Computed values

Q: What does r²SCAN+U+rVV10 give for monoclinic Br₄Cl₂Tl₂V in C2/m?
A: The quadrupole coupling size (Cl) is 16.5 MHz and the highest NQR line (Cl) is 8.32 MHz.